BaVN3 [P21/m] / r2SCAN / E_form: -1.03 eV atom⁻¹
Ti4Nb2C3S3 [C2/c] / r2SCAN / E_form: -1.29 eV atom⁻¹
LaAg3S3 [R-3] / r2SCAN / E_form: -0.96 eV atom⁻¹
orthorhombic CoPt5 [Amm2] / r2SCAN / E_form: -0.03 eV atom⁻¹
orthorhombic Ca3Sb2F [Pnma] / r2SCAN+rVV10 / E_form: -1.92 eV atom⁻¹
rhombohedral SrCuAu4Al2 [R-3m] / r2SCAN / E_form: -0.46 eV atom⁻¹
Ca3YNi8 [R3m] / r2SCAN / E_form: -0.18 eV atom⁻¹
RbNa2GaP2 [Ibam] / r2SCAN+rVV10 / E_form: -0.49 eV atom⁻¹
orthorhombic Y6Co2In [Immm] / r2SCAN / E_form: -0.23 eV atom⁻¹
cubic PtCuZnAl [F-43m] / r2SCAN / E_form: -0.56 eV atom⁻¹
monoclinic K2HoYTe4 [P2/m] / r2SCAN+rVV10 / E_form: -1.66 eV atom⁻¹
tetragonal Zr5Fe4Co [P4/mmm] / r2SCAN / E_form: -0.09 eV atom⁻¹